First-principles data

Ag3Cu3Sn2 (Pmm2)
functional: PW91
electronic DOS in a window of about ±0.2 eV centered on the Fermi energy: 0.263 states/eV per atom

CoNi2Si6 (Immm)
functional: LDA
electronic DOS in a window of about ±0.2 eV centered on the Fermi energy: 0.153 states/eV per atom

LiBe₂SiGe (P4/nmm)
functional: PBEsol
electronic DOS in a window of about ±0.2 eV centered on the Fermi energy: 0.213 states/eV per atom

CuNi intermetallic (P6̄m2), at the lattice parameters of PdNi
functional: LDA
remark: doubtful
electronic DOS in a window of about ±0.2 eV centered on the Fermi energy: 1.034 states/eV per atom
spin polarization near the Fermi level: -24.42 %

PtNi₃SiGe₃ (Pm), uniaxially strained by -2.4% along [001], zero transverse strain
functional: PBEsol
electronic DOS in a window of about ±0.2 eV centered on the Fermi energy: 0.283 states/eV per atom
strain energy: 5.768 meV atom⁻¹
stress along the uniaxial loading direction (positive for tension): -5.700 GPa

TiSnSSe3, sheet, +3% uniaxial strain along a shortest lattice vector
functional: PBEsol
electronic DOS in a window of about ±0.2 eV centered on the Fermi energy: 0.248 states/eV per atom
strain energy: 5.608 meV atom⁻¹
σ_2D (uniaxial, tensile positive): 1.468 N/m

GaBi (Pm-3m)
functional: PBEsol
electronic DOS in a window of about ±0.2 eV centered on the Fermi energy: 0.541 states/eV per atom

AgAs₂ (silver arsenide) (Pnnm)
functional: LDA (VWN)
electronic DOS in a window of about ±0.2 eV centered on the Fermi energy: 0.265 states/eV per atom